Cu15Nb2V3Se20 (P-42m) / HSE06 / calculated Eg (with SOC): 1.76 eV
V2Ni3Pt (Pmm2) / r2SCAN / calculated Eg (with SOC): 0.00 eV
CaIrIn2 (Pnma) / r2SCAN / calculated Eg (with SOC): 0.00 eV
AuF5 (C2/c) / r2SCAN+rVV10 / calculated Eg (with SOC): 0.00 eV
MgRhIrO6 (P-31c) / r2SCAN / calculated Eg (with SOC): 0.00 eV
Ho2Rh3Sn5 (Cmc2_1) / r2SCAN (remark: 4f levels left out) / calculated Eg (with SOC): 0.00 eV
fluorite-type PtAl2 / r2SCAN / calculated Eg (with SOC): 0.00 eV [expt.: band gap 0 eV (a metal, no gap)]
IrGa5 (I4/mcm) / r2SCAN / calculated Eg (with SOC): 0.00 eV